Calculated properties

## RuAgO3 (#47), neutral H in an interstitial position (H(i)), 30-atom simulation cell
GGA-PBEsol results
electronic density of states near the Fermi level (within about 0.4 eV): 0.547 states/eV per atom

## Mo2Ru3Co3 (Amm2)
BEEF-vdW results
electronic density of states near the Fermi level (within about 0.4 eV): 0.940 states/eV per atom

## LaY2Cu2Al7 (#12)
SOGGA results
electronic density of states near the Fermi level (within about 0.4 eV): 0.412 states/eV per atom

## Fe5Al8 (#217)
LAK results
electronic density of states near the Fermi level (within about 0.4 eV): 0.403 states/eV per atom
spin polarization near the Fermi level: -35.58 %
maximum site-projected spin moment: 2.328 μ_B

## Ba2Au5Ge3 (#115), neutral Au vacancy defect (VAu) (site 4 of 4), 30-atom simulation cell
r²SCAN results
electronic density of states near the Fermi level (within about 0.4 eV): 0.331 states/eV per atom

## La2Pd4Sn3Ge (#21)
GGA-PBEsol results
electronic density of states near the Fermi level (within about 0.4 eV): 0.572 states/eV per atom

## Ta2MoSe4Te2 (#156), neutral antisite Ta on the Mo sublattice (TaMo), 36-atom simulation cell
HSE12s results
remark: doubtful: the cells may differ in a second way, such as a distortion that only some of them made, so their differences needn't come from the stated change
electronic density of states near the Fermi level (within about 0.4 eV): 0.440 states/eV per atom

## YAg8Al4 (#12), Zn atom occupying an Al lattice site (ZnAl), on 1 of 8 sublattice sites
HSE results
electronic density of states near the Fermi level (within about 0.4 eV): 0.296 states/eV per atom

## Au5Ag4Zn4 (P-1), neutral Au-on-Ag antisite, 26-atom cell
HISS results
remark: doubtful
electronic density of states near the Fermi level (within about 0.4 eV): 0.261 states/eV per atom

## UIrSn (#189), neutral antisite Ir on the U sublattice (IrU), 27-atom simulation cell
r²SCAN results
electronic density of states near the Fermi level (within about 0.4 eV): 0.827 states/eV per atom
spin polarization near the Fermi level: 47.19 %
total spin moment per cell: 15.75 μ_B
maximum site-projected spin moment: 2.065 μ_B

## CaZnSn (#186), Sb atom occupying a Sn lattice site (SbSn), on 1 of 8 sublattice sites
MS1 results
electronic density of states near the Fermi level (within about 0.4 eV): 0.243 states/eV per atom

## Ti2Se (#12)
r²SCAN results
electronic density of states near the Fermi level (within about 0.4 eV): 0.860 states/eV per atom

## Fe3Ni20B6 (#225)
GGA-PBEsol results
electronic density of states near the Fermi level (within about 0.4 eV): 0.767 states/eV per atom
spin polarization near the Fermi level: -25.31 %
maximum site-projected spin moment: 3.105 μ_B

## Sc2Ru12P7 (#174), Cl atom occupying a P lattice site (ClP) (7-fold site), on 1 of 14 sublattice sites
GGA-PBEsol results
electronic density of states near the Fermi level (within about 0.4 eV): 0.454 states/eV per atom

## Cu5In (#65)
OFR2 results
electronic density of states near the Fermi level (within about 0.4 eV): 0.311 states/eV per atom

## TiV7 (R-3m), neutral V-on-Ti antisite, 32-atom cell
HISS results
electronic density of states near the Fermi level (within about 0.4 eV): 1.198 states/eV per atom

## Ti4SbN2S (#187)
HSE results
electronic density of states near the Fermi level (within about 0.4 eV): 0.344 states/eV per atom

## Ag3In2GaSe6 (C2/m)
SG4 results
electronic density of states near the Fermi level (within about 0.4 eV): 0.343 states/eV per atom
energy of mixing ΔE_mix (reference states: AgInSe2 and AgGaSe2, both in space group R-3m): 5.853 meV atom⁻¹

## Ba6NiCu (P-31c), Zn substituting for Ni, 1 in 4
HSE results
electronic density of states near the Fermi level (within about 0.4 eV): 0.913 states/eV per atom

## Ta3TiV2C6 (#156), Si atom occupying a C lattice site (Si(C)) (site 2 of 6), on 1 of 24 sublattice sites
HSE results
remark: doubtful: the cells may differ in a second way, such as a distortion that only some of them made, so their differences needn't come from the stated change
electronic density of states near the Fermi level (within about 0.4 eV): 0.278 states/eV per atom

## RuPt4Pd (#123)
GGA-PBEsol results
electronic density of states near the Fermi level (within about 0.4 eV): 1.302 states/eV per atom

## BaAg2VS4 (#23), neutral vanadium vacancy defect (Va(V)), 32-atom simulation cell
r²SCAN results
electronic density of states near the Fermi level (within about 0.4 eV): 0.322 states/eV per atom
spin polarization near the Fermi level: 13.99 %
total spin moment per cell: 0.746 μ_B
maximum site-projected spin moment: 0.781 μ_B

## Cr6InSi (#200), neutral In vacancy defect (VIn), 32-atom simulation cell
DFT-LDA results
electronic density of states near the Fermi level (within about 0.4 eV): 0.811 states/eV per atom

## CoPt2Ni (#8)
GGA-PBEsol results
remark: doubtful: it relaxed to a cell whose proportions differ from the given one's by over 8%
electronic density of states near the Fermi level (within about 0.4 eV): 1.287 states/eV per atom
spin polarization near the Fermi level: -44.29 %
maximum site-projected spin moment: 1.924 μ_B

## Ti5Nb3C4 (Cm)
MS-PBEl results
electronic density of states near the Fermi level (within about 0.4 eV): 0.621 states/eV per atom

## La6SnP2Se3 (#2)
AM05 results
electronic density of states near the Fermi level (within about 0.4 eV): 0.384 states/eV per atom

## La2Au4CuGa3 (#115), Cd atom occupying an Au lattice site (CdAu) (site 2 of 3), on 1 of 16 sublattice sites
r²SCAN results
electronic density of states near the Fermi level (within about 0.4 eV): 0.516 states/eV per atom

## TaSnSe2 (#194), Hf atom occupying a Ta lattice site (HfTa), on 1 of 8 sublattice sites
r²SCAN results
electronic density of states near the Fermi level (within about 0.4 eV): 0.419 states/eV per atom

## Sr2Au2Bi (#127)
GGA-PBEsol results
electronic density of states near the Fermi level (within about 0.4 eV): 0.522 states/eV per atom

## CaLaPd5P2 (P4/mmm), Ba substituting for Ca, 1 in 4
r²SCAN results
electronic density of states near the Fermi level (within about 0.4 eV): 0.256 states/eV per atom

## Na2MoF6 (#162)
GGA-PBEsol results
electronic density of states near the Fermi level (within about 0.4 eV): 0.463 states/eV per atom
spin polarization near the Fermi level: 100 %
maximum site-projected spin moment: 1.246 μ_B

## In4Ga3As2Sb5 (#1), neutral antisite In on the As sublattice (InAs) (next to 4 Ga and 2 In), 28-atom simulation cell
r²SCAN results
electronic density of states near the Fermi level (within about 0.4 eV): 0.438 states/eV per atom